Formula	Symmetry	System	Functional	Typical distance from Nb to the nearest Nb [Å]	Typical distance from Nb to the nearest Al [Å]	Typical distance from Al to the nearest Al [Å]
niobium trialuminide	I4/mmm, tetragonal	random distribution of Nb on the Al sublattice, D022 structure, 3.1 per 100 lattice sites, or 4% of the Al sites	DFT (PBEsol)	3.78	2.71	2.71